Simulation summary

With DFT (r2SCAN), we obtain for Ba2O9SrY4 [R3c] an energy of formation of -3.50 eV/atom.

With DFT (r2SCAN), we obtain for O12Y4Zr3 [P1] an energy of formation of -3.82 eV/atom.